Calculated properties

1. tetragonal Cu2ZnSnSe4(100)/tetragonal PbTiO3(100): r²SCAN+rVV10 work of separation 0.343 J/m², shortest distance across 2.82 Å, interface dipole -0.655 eV
2. R-3m RbLaS2(10-14) on R-3c Al2O3(0001): r²SCAN+rVV10 with HSE06 band edges valence offset (film less substrate) 3.06 eV, conduction offset (film less substrate) -1.71 eV
3. I4/mmm Ca4As2O(101) on R-3c Al2O3(0001): r²SCAN+rVV10 with HSE06 band edges valence offset (film less substrate) 3.33 eV, conduction offset (film less substrate) -3.01 eV
4. Ni2MnTe3 in P21/m, No. 11: r2SCAN bulk modulus 21 GPa
5. orthorhombic Sb2S3(100) with a cubic ScPd3(110) overlayer: r²SCAN+rVV10 with HSE06 band edges (remark: this method failed a lab check: a barrier's change between two metals on one substrate) electron barrier 0.639 eV, hole barrier 1.15 eV
6. η′-Cu6Sn5(100)/cubic SrZrO3(110): r²SCAN+rVV10 shortest distance across 1.88 Å, interface dipole 1.06 eV
7. InSe(0001) [P63/mmc]/orthorhombic AlGaN2(010) [wurtzite (10-10)]: r²SCAN+rVV10 with HSE06 band edges valence offset (film less substrate) 0.818 eV, conduction offset (film less substrate) -2.45 eV
8. orthorhombic LaGaO3(100)/cubic AlAs(110): r²SCAN+rVV10 work of separation 1.96 J/m², shortest distance across 1.82 Å, interface dipole -2.19 eV
9. I4/mmm In(110) on F-43m YPtSb(110), fit 3: r²SCAN+rVV10 (remark: this method failed a lab check: work of separation) work of separation 1.46 J/m²
10. fcc Cu(100)/cubic NbC(100): r²SCAN+rVV10 work of separation 2.31 J/m², shortest distance across 2.00 Å, contact potential 1.05 eV
11. TiTl on amorphous ZrO2: r²SCAN with HSE06 band edges (remark: a learned potential made the glass; doubtful) hole barrier 4.10 eV
12. amorphous La0.8Si0.2O1.37N0.15 on 4H-SiC: dielectric-dependent PBE0 (remark: a learned potential made the glass) computed insulator gap 4.67 eV
13. I41/amd SrCu2O2(100) on P63mc ZnO(10-10): r²SCAN+rVV10 work of separation 1.43 J/m², shortest distance across 1.90 Å, interface dipole -0.851 eV
14. Cu2AlBSe4 in I-4, No. 82: r2SCAN work of adhesion to Ag(001) by r2SCAN 0.64 J/m²
15. P-6m2 ZrTe(10-11) on P6/mmm YSi2(11-20): r²SCAN+rVV10 work of separation 1.83 J/m², shortest distance across 2.63 Å, contact potential -0.542 eV
16. cubic BeS(110)/tetragonal CuInSe2(110): r²SCAN+rVV10 work of separation 0.201 J/m², shortest distance across 3.32 Å, interface dipole -0.00897 eV
17. monoclinic NbAs2(001)/cubic Ca3BiN(110), coincidence cell 2: r²SCAN+rVV10 (remark: this method failed a lab check: work of separation) work of separation 1.35 J/m²
18. C15 LuIr2(111)/cubic MgAg(111), coincidence cell 2: r²SCAN+rVV10 work of separation 2.85 J/m², shortest distance across 2.61 Å, contact potential 2.10 eV
19. L12 HfIr3(111)/hexagonal BeO(0001)B, coincidence cell 2: r²SCAN+rVV10 shortest distance across 2.24 Å, interface dipole 2.06 eV
20. SrPtGa in Pnma: r2SCAN volume 21.9 Å³/atom
21. CrB-type TaB(001)/cubic SrTe(100), coincidence cell 2: r²SCAN+rVV10 (remark: this method failed a lab check: work of separation) work of separation 0.960 J/m²
22. orthorhombic ScGe(111)/monoclinic Y2GeO5(20-1): r²SCAN+rVV10 shortest distance across 1.94 Å, interface dipole 1.19 eV
23. cubic MgAu(110)/tetragonal CuAl2(110), coincidence cell 4: r²SCAN+rVV10 work of separation 1.98 J/m², shortest distance across 2.45 Å, contact potential -0.411 eV
24. CoAl on AlP(110): r²SCAN with HSE06 band edges (remark: this method failed a lab check: a barrier's change between two contacts on one III–V crystal; this method failed a lab check: a barrier's change between two nitrides or other such compounds on Si or Ge) electron barrier 0.495 eV, hole barrier 1.76 eV
25. Pbcn CaB2O4(001) on Fm-3m CaSe(100), fit 2: r²SCAN+rVV10 with HSE06 band edges valence offset (film less substrate) -2.49 eV, conduction offset (film less substrate) 1.89 eV
26. tetragonal Ba3SiO5(001) with a cubic MgPd(100) overlayer: r²SCAN+rVV10 with HSE06 band edges (remark: this method failed a lab check: a barrier's change between two metals on one substrate) electron barrier 3.34 eV, hole barrier 1.60 eV
27. Pd(111)/HfO2(001) (tetragonal zirconia structure): r²SCAN+rVV10 (remark: this method failed a lab check: a work of adhesion's change between two substrates) work of separation 1.14 J/m², work of adhesion (at most twice the metal's surface energy) 1.14 J/m², contact angle 113 degrees
28. Pnma SnSe(100) on Fmmm Cs2P3(111), fit 2: r²SCAN+rVV10 with HSE06 band edges valence offset (film less substrate) -0.856 eV, conduction offset (film less substrate) -1.26 eV
29. cubic Lu2O3(110)/cubic BaTe(100): r²SCAN+rVV10 with HSE06 band edges valence offset (film less substrate) -2.34 eV, conduction offset (film less substrate) 1.33 eV
30. Fm-3m Na2S(110) on I-42d CuInSe2(110): r²SCAN+rVV10 with HSE06 band edges valence offset (film less substrate) -1.47 eV, conduction offset (film less substrate) 1.37 eV
31. TiSi2-type RuAl2(001)/trigonal La2O3(0001): r²SCAN+rVV10 work of separation 1.19 J/m², shortest distance across 1.92 Å, interface dipole 1.68 eV
32. orthorhombic LiC(011)/cubic BaSnO3(100), coincidence cell 2: r²SCAN+rVV10 work of separation 1.55 J/m², shortest distance across 1.95 Å, interface dipole -0.475 eV